Computed values

Formula; Space group; Functional; Result
Mg14 Mn1 O16 Zn1; Pmmm, No. 47; r2SCAN+U; "rms vibrational amplitude of Mn in the a direction at 298 K 0.059 angstrom; b-axis RMS displacement of Mn at 298 K 0.062 angstrom; root mean square atomic displacement (Mn, ∥ c, 298 K) 0.064 angstrom; rms vibrational amplitude of O in the a direction at 298 K 0.064 angstrom; b-axis RMS displacement of O at 298 K 0.064 angstrom; root mean square atomic displacement (O, ∥ c, 298 K) 0.064 angstrom"
Ca2 Mo1 O6 Y1; P2_1/c, No. 14; r2SCAN+U; "rms vibrational amplitude of Ca in the a direction at 298 K 0.088 angstrom; b-axis RMS displacement of Ca at 298 K 0.082 angstrom; root mean square atomic displacement (Ca, ∥ c, 298 K) 0.097 angstrom; rms vibrational amplitude of Y in the a direction at 298 K 0.067 angstrom; b-axis RMS displacement of Y at 298 K 0.067 angstrom; root mean square atomic displacement (Y, ∥ c, 298 K) 0.066 angstrom"
Ag1 O6 Sb1 Te1; P-31c, No. 163; r²SCAN; "root mean square atomic displacement (Ag, ∥ c, 298 K) 0.110 angstrom; rms thermal displacement of Ag atoms normal to the c axis at 298 K 0.131 angstrom; root mean square atomic displacement (Sb, ∥ c, 298 K) 0.101 angstrom; rms thermal displacement of Sb atoms normal to the c axis at 298 K 0.072 angstrom; root mean square atomic displacement (Te, ∥ c, 298 K) 0.095 angstrom; rms thermal displacement of Te atoms normal to the c axis at 298 K 0.071 angstrom"
Al2 In1 P3; Cc, No. 9; r²SCAN; "rms vibrational amplitude of In in the a direction at 298 K 0.093 angstrom; b-axis RMS displacement of In at 298 K 0.093 angstrom; root mean square atomic displacement (In, ∥ c, 298 K) 0.095 angstrom; rms vibrational amplitude of Al in the a direction at 298 K 0.087 angstrom; b-axis RMS displacement of Al at 298 K 0.087 angstrom; root mean square atomic displacement (Al, ∥ c, 298 K) 0.088 angstrom"
KCaBe2(BO3)2F; P-31c; r²SCAN; "root mean square atomic displacement (B, ∥ c, 298 K) 0.084 angstrom; rms thermal displacement of B atoms normal to the c axis at 298 K 0.066 angstrom; root mean square atomic displacement (O, ∥ c, 298 K) 0.114 angstrom; rms thermal displacement of O atoms normal to the c axis at 298 K 0.071 angstrom; root mean square atomic displacement (F, ∥ c, 298 K) 0.081 angstrom; rms thermal displacement of F atoms normal to the c axis at 298 K 0.116 angstrom"
Eu1 F3; Pnma, No. 62; r²SCAN; "rms vibrational amplitude of Eu in the a direction at 298 K 0.067 angstrom; b-axis RMS displacement of Eu at 298 K 0.063 angstrom; root mean square atomic displacement (Eu, ∥ c, 298 K) 0.073 angstrom; rms vibrational amplitude of F in the a direction at 298 K 0.093 angstrom; b-axis RMS displacement of F at 298 K 0.097 angstrom; root mean square atomic displacement (F, ∥ c, 298 K) 0.100 angstrom"
K4PbO4; P-1; r²SCAN; "rms vibrational amplitude of O in the a direction at 298 K 0.138 angstrom; b-axis RMS displacement of O at 298 K 0.138 angstrom; root mean square atomic displacement (O, ∥ c, 298 K) 0.142 angstrom"
Mn1 O4 P1; C2/c, No. 15; r2SCAN+U; "rms vibrational amplitude of O in the a direction at 298 K 0.085 angstrom; b-axis RMS displacement of O at 298 K 0.078 angstrom; root mean square atomic displacement (O, ∥ c, 298 K) 0.083 angstrom"
I1 O1 Rb3; P6_3/mmc, No. 194; r2SCAN+rVV10; "root mean square atomic displacement (Rb, ∥ c, 298 K) 0.191 angstrom; rms thermal displacement of Rb atoms normal to the c axis at 298 K 0.186 angstrom; root mean square atomic displacement (O, ∥ c, 298 K) 0.130 angstrom; rms thermal displacement of O atoms normal to the c axis at 298 K 0.140 angstrom; root mean square atomic displacement (I, ∥ c, 298 K) 0.186 angstrom; rms thermal displacement of I atoms normal to the c axis at 298 K 0.169 angstrom"
ordered Ba0.5Ca0.5SeO4; R-3, No. 148; r²SCAN; "root mean square atomic displacement (O, ∥ c, 298 K) 0.132 angstrom; rms thermal displacement of O atoms normal to the c axis at 298 K 0.122 angstrom"
Am1 Na5 O6; C2/m, No. 12; r²SCAN; "rms vibrational amplitude of Na in the a direction at 298 K 0.139 angstrom; b-axis RMS displacement of Na at 298 K 0.104 angstrom; root mean square atomic displacement (Na, ∥ c, 298 K) 0.139 angstrom; rms vibrational amplitude of Am in the a direction at 298 K 0.066 angstrom; b-axis RMS displacement of Am at 298 K 0.065 angstrom; root mean square atomic displacement (Am, ∥ c, 298 K) 0.069 angstrom"
weberite-type La3NbO7; Pnma, No. 62; r²SCAN; "rms vibrational amplitude of O in the a direction at 298 K 0.087 angstrom; b-axis RMS displacement of O at 298 K 0.103 angstrom; root mean square atomic displacement (O, ∥ c, 298 K) 0.130 angstrom"
Al1 B1 O4 Sr1; Pccn, No. 56; r²SCAN; "rms vibrational amplitude of Sr in the a direction at 298 K 0.089 angstrom; b-axis RMS displacement of Sr at 298 K 0.092 angstrom; root mean square atomic displacement (Sr, ∥ c, 298 K) 0.111 angstrom; rms vibrational amplitude of Al in the a direction at 298 K 0.077 angstrom; b-axis RMS displacement of Al at 298 K 0.089 angstrom; root mean square atomic displacement (Al, ∥ c, 298 K) 0.081 angstrom"
Co1 Na2 Se2; Ibam, No. 72; r²SCAN; "rms vibrational amplitude of Na in the a direction at 298 K 0.167 angstrom; b-axis RMS displacement of Na at 298 K 0.155 angstrom; root mean square atomic displacement (Na, ∥ c, 298 K) 0.169 angstrom; rms vibrational amplitude of Co in the a direction at 298 K 0.120 angstrom; b-axis RMS displacement of Co at 298 K 0.129 angstrom; root mean square atomic displacement (Co, ∥ c, 298 K) 0.116 angstrom"
sillimanite-type LiZn(SO4)F; -; r²SCAN; "rms vibrational amplitude of F in the a direction at 298 K 0.086 angstrom; b-axis RMS displacement of F at 298 K 0.108 angstrom; root mean square atomic displacement (F, ∥ c, 298 K) 0.109 angstrom"
Ba1 Br1 Sb1; P2_1/m, No. 11; r2SCAN+rVV10; "rms vibrational amplitude of Ba in the a direction at 298 K 0.104 angstrom; b-axis RMS displacement of Ba at 298 K 0.101 angstrom; root mean square atomic displacement (Ba, ∥ c, 298 K) 0.106 angstrom; rms vibrational amplitude of Sb in the a direction at 298 K 0.106 angstrom; b-axis RMS displacement of Sb at 298 K 0.101 angstrom; root mean square atomic displacement (Sb, ∥ c, 298 K) 0.109 angstrom"
Ge2 Rh2 Sr1; I4/mmm, No. 139; r²SCAN; "root mean square atomic displacement (Sr, ∥ c, 298 K) 0.087 angstrom; rms thermal displacement of Sr atoms normal to the c axis at 298 K 0.086 angstrom; root mean square atomic displacement (Rh, ∥ c, 298 K) 0.082 angstrom; rms thermal displacement of Rh atoms normal to the c axis at 298 K 0.065 angstrom; root mean square atomic displacement (Ge, ∥ c, 298 K) 0.088 angstrom; rms thermal displacement of Ge atoms normal to the c axis at 298 K 0.071 angstrom"
Mg3 N2; R-3c, No. 167; r²SCAN; "root mean square atomic displacement (Mg, ∥ c, 298 K) 0.074 angstrom; rms thermal displacement of Mg atoms normal to the c axis at 298 K 0.071 angstrom; root mean square atomic displacement (N, ∥ c, 298 K) 0.072 angstrom; rms thermal displacement of N atoms normal to the c axis at 298 K 0.067 angstrom"
Ba2 O9 P2 V1; C2/c, No. 15; r2SCAN+U; "rms vibrational amplitude of P in the a direction at 298 K 0.076 angstrom; b-axis RMS displacement of P at 298 K 0.091 angstrom; root mean square atomic displacement (P, ∥ c, 298 K) 0.071 angstrom; rms vibrational amplitude of O in the a direction at 298 K 0.109 angstrom; b-axis RMS displacement of O at 298 K 0.121 angstrom; root mean square atomic displacement (O, ∥ c, 298 K) 0.107 angstrom"
Ba1 F6 Te1; Fdd2, No. 43; r²SCAN; "rms vibrational amplitude of Ba in the a direction at 298 K 0.103 angstrom; b-axis RMS displacement of Ba at 298 K 0.108 angstrom; root mean square atomic displacement (Ba, ∥ c, 298 K) 0.112 angstrom; rms vibrational amplitude of Te in the a direction at 298 K 0.131 angstrom; b-axis RMS displacement of Te at 298 K 0.107 angstrom; root mean square atomic displacement (Te, ∥ c, 298 K) 0.106 angstrom"
Ge1 Rb2 Se4 Zn1; I-42m, No. 121; r2SCAN+rVV10; "root mean square atomic displacement (Rb, ∥ c, 298 K) 0.111 angstrom; rms thermal displacement of Rb atoms normal to the c axis at 298 K 0.147 angstrom; root mean square atomic displacement (Zn, ∥ c, 298 K) 0.102 angstrom; rms thermal displacement of Zn atoms normal to the c axis at 298 K 0.140 angstrom; root mean square atomic displacement (Ge, ∥ c, 298 K) 0.095 angstrom; rms thermal displacement of Ge atoms normal to the c axis at 298 K 0.113 angstrom"
Li1 Mn4 O8; P2_12_12_1, No. 19; r2SCAN+U; "rms vibrational amplitude of Li in the a direction at 298 K 0.101 angstrom; b-axis RMS displacement of Li at 298 K 0.100 angstrom; root mean square atomic displacement (Li, ∥ c, 298 K) 0.102 angstrom; rms vibrational amplitude of Mn in the a direction at 298 K 0.061 angstrom; b-axis RMS displacement of Mn at 298 K 0.061 angstrom; root mean square atomic displacement (Mn, ∥ c, 298 K) 0.062 angstrom"
PuH2CP2O6; C2/m; r²SCAN; "rms vibrational amplitude of Pu in the a direction at 298 K 0.075 angstrom; b-axis RMS displacement of Pu at 298 K 0.071 angstrom; root mean square atomic displacement (Pu, ∥ c, 298 K) 0.071 angstrom; rms vibrational amplitude of H in the a direction at 298 K 0.178 angstrom; b-axis RMS displacement of H at 298 K 0.151 angstrom; root mean square atomic displacement (H, ∥ c, 298 K) 0.163 angstrom"
As1 Li1 Mn1; P4/nmm, No. 129; r²SCAN; "root mean square atomic displacement (Li, ∥ c, 298 K) 0.126 angstrom; rms thermal displacement of Li atoms normal to the c axis at 298 K 0.132 angstrom; root mean square atomic displacement (Mn, ∥ c, 298 K) 0.099 angstrom; rms thermal displacement of Mn atoms normal to the c axis at 298 K 0.091 angstrom; root mean square atomic displacement (As, ∥ c, 298 K) 0.089 angstrom; rms thermal displacement of As atoms normal to the c axis at 298 K 0.089 angstrom"